Simulation summary

| compound | space group | case | functional | remark | isotropic hyperfine parameter a(⁶⁹Ga) [MHz] | axial hyperfine coupling constant b of ⁶⁹Ga (with A∥ = a + 2b) [MHz] |
|---|---|---|---|---|---|---|
| alpha-gallium nitride | - | Ga-site Mn next to a N-site vacancy (Mn_Ga–V_N), charge +3, spin 2, about Cs symmetry, nucleus: Ga with 4 N at 1.93 to 1.99 Å, 3.12 Å from the atom with the most spin, mean of 2 alike | HSE06 hybrid DFT | the isotropic part lacks core polarization | 15.8 | 1.18 |
| beta-gallium oxide | C2/m | Ga-site Li next to Ga-site Ti (Li_Ga–Ti_Ga), charge +1, spin 1, on the Ga site with 4 O at a mean 1.84 Å and the Ga site with 6 O at a mean 2.00 Å, about C1 symmetry, nucleus: Ga with 4 O at 1.82 to 1.89 Å, 1.89 Å from the atom with the most spin | PBEsol on HSE06 geometries | the isotropic part lacks core polarization | -35.7 | 0.71 |